With DFT-HSE06, we obtain for AgCuCo2O4 (P-6m2) a volume of 10.3 Å³/atom.
Calculations on ordered Sn0.5Ge0.5 (P3m1) with DFT-HSE06 yield a volume of 28.8 Å³/atom.
Calculations on ordered SnS0.2Se0.8 (C2/m) with DFT (LDA) yield a volume of 25.1 Å³/atom.
Calculations on KRb2CuO2 (I4/mmm) with SevenNet-l3i5 (machine-learned potential) yield a volume of 24.3 Å³/atom.
With N12, we obtain for In2AlN3 (P3m1) (-1.5% uniaxial strain along [0001]) a volume of 13.5 Å³/atom.
Calculations on ordered Rb0.5Cs0.5Au2P (I-4m2) with DFT-r2SCAN yield a volume of 32.9 Å³/atom.
With DFT-PBEsol, we obtain for LaAgSb2 (P4/nmm) a volume of 25.5 Å³/atom.
With MACE-MPA-0 (machine-learned potential), we obtain for V2Ir3Sn (P4/mmm) a volume of 15.1 Å³/atom.
With MACE-MPA-0 (machine-learned potential), we obtain for MgGaAlSeSTe2 (P1) ((010) biaxial strain, ε = +1.5%) a volume of 29.5 Å³/atom.
Calculations on GaPbIO6 (P312) with BLYP yield a volume of 14.9 Å³/atom.
Calculations on BiSbAs2 (R3m) with optPBE-vdW yield a volume of 30.0 Å³/atom.
With DFT-HSE06, we obtain for CaPt3Si (I4mm) a volume of 17.8 Å³/atom.